DFT results

[MACE-MPA-0 (machine-learned potential)] BaTa2O6 (C2/m), (110) surface, 14.3 Å film: surface energy per unit area = 0.54 J/m²
[DFT-HSE06] ordered W0.5Mo0.5S1.25Te0.75 (P3m1), neutral vacancy on the Te sublattice (V_Te) (site 1 of 3), calculated in a cell of 48 atoms (remark: doubtful: the k-mesh, or the interpolation on it, may be too coarse): total magnetic moment per cell = 0.000 μ_B, highest spin magnetic moment among all atomic sites = 0.000 μ_B
[DFT-r2SCAN] half-Heusler RhHfAs, (110) surface, d_slab = 12.7 Å: mean nearest-neighbor separation = 2.564 Å, distance between the top and bottom atomic planes of the slab = 10.80 Å, minimum atomic pair distance r_min = 2.501 Å
[DFT-r2SCAN] MoZr5 (P4/mmm), (101) surface, d_slab = 12.7 Å (remark: doubtful: the cells may differ in a second way, such as a distortion that only some of them made, so their differences needn't come from the stated change): surface energy per unit area = 1.89 J/m²